{"formula": "CuAl5", "sg": "P-6m2, no. 187", "case": "V_Al[0] defect (site 2 of 3), 24 atoms per supercell", "xc": "GAM", "electronic DOS in a window of about ±0.4 eV centered on the Fermi energy [states/eV per atom]": 0.377}
{"formula": "InGaAl2Sb4", "sg": "P-42m, no. 111", "xc": "DFT-HSE06", "electronic DOS in a window of about ±0.4 eV centered on the Fermi energy [states/eV per atom]": 0.341}